First-principles data

- Si→Co substitution at the coincident-site-lattice interface of C54 TiSi2(001) and TiN(111) with Ti termination, one solute atom per 1.38 nm², matched at 7:19 surface cells, rotated by 4.2°, TiN strained by -3.1% and -3.6%, with a the shortest axis and c the longest: RPBE (remark: not checked against measurements; an idealized interface, with no sites tried inside the TiN; may depend strongly on the coverage; the host has moments that may be an artifact; the interface was relaxed in a higher electronic state; the solute relaxes over 1 Å off that site) segregation energy at the most stable site, relative to a substitutional site in bulk TiSi2 (negative = favorable segregation) -1.69 eV